DFT results

We ran CAM-B3LYP on beta-Ga2O3 in C2/m (+3% biaxial strain in the (010) plane) and found that its computed minimum vertical band gap is 6.944 eV. As measured, unstrained Ga2O3 (β, C2/m) has a smallest direct gap of 4.9 eV (ARPES).